Simulation summary

Formula & Space group & Functional & Computed bandgap energy [eV] \\
\hline
MgGeO2 & P4/nmm & rev-vdW-DF2 & 1.50 \\